Calculated properties

With RPBE//r2SCAN+rVV10, we obtain for the etch step (*Ge)SiHCl2 + H2O(g) → *GeH + SiHCl2(OH)(g) (H2O breaking the last Si-Ge back bond) on H/Ge(111) at a coverage of one H on every top-layer Ge atom (1.25 nm² slab model) (remark: r2SCAN+rVV10 missed its lab check on barriers) an activation barrier (from the adsorbed state) of 1.23 eV, a transition-state energy (relative to the separated reactants) of 1.29 eV, a reverse barrier (from the adsorbed products) of 1.92 eV and an overall barrier (largest rise from any state to a later one, desorption included) of 1.29 eV. With HSE06-D3(BJ)//r2SCAN+rVV10, we obtain for the reaction O-H* + SiCl4 + MeNH2 → O-SiCl3* + MeNH2·HCl (first ligand exchange) on α-cristobalite SiO2(101) with 4.9 single silanols per nm² (1.63 nm² cell) (remark: r2SCAN+rVV10 missed its lab check on barriers) an activation barrier (from the adsorbed state) of 0.48 eV, a transition-state energy (relative to the separated reactants) of -0.92 eV, a reverse barrier (from the adsorbed products) of 1.66 eV and an overall barrier (largest rise from any state to a later one, desorption included) of 1.57 eV.